Calculated properties

rev-vdW-DF2 gives RuO2 adsorbed on Ru(10-11) a minimum Ru(ads)-Ru(surf) bond distance of 2.46 angstrom, a d_min(O–Ru), adsorbate O to surface Ru of 2.02 angstrom and a largest Ru-O bond length inside the adsorbate of 2.00 angstrom.